DFT results

compound	symmetry	system	functional	remark	result	observed
cubic Laves phase LuAl2	Fd-3m	-	r2SCAN	-	theoretical bandgap 0.00 eV	band gap = 0 eV (C15 (Cu2Mg type), a metal, no gap)
CaZn	Cmcm	wavelength: 555, thickness: 10	PBEsol	-	lowest plasma energy ħω_p over all polarisations 3.74 eV; Ep,mid/Ep,max of the three principal plasma energies 0.80; R at 555 nm 73 %; plasmonic quality factor −ε1/ε2 at 555 nm 1.51; CIE 1976 lightness (L*) 88; red–green coordinate a* -3	-
CuAuH2Se2	P2/c	-	r²SCAN+D4	without LO-TO splitting	highest-frequency Γ mode without LO–TO splitting 1894 cm-1	-
BaPdH2	P4/mmm	-	PBEsol	-	electron-phonon-coupling-weighted log-average phonon energy 34.1 meV; λL (clean limit) 46 nm; intrinsic coherence length ξ0 3204 nm; spread of SC gap Δ(k) over the FS 166 %; λep⟨(ħω)²⟩ 1508 meV²	-
Ca3AlSb3	Pnma	-	r²SCAN+rVV10	-	magnetic moment 0.00 μB/atom	-
MgGa2Se2S2	R-3m	-	r²SCAN+rVV10	-	mass per unit volume 4.14 g/cm3; cohesive energy 3.70 eV atom⁻¹	-
KRhO2	R-3m	-	r²SCANh	-	atomic volume 12.4 Å³ per atom	-
CuTeI	P21/c	-	r²SCAN+rVV10	-	mass per unit volume 5.87 g/cm3; energy relative to competing phases 16 meV atom⁻¹; cohesive energy 2.84 eV atom⁻¹	-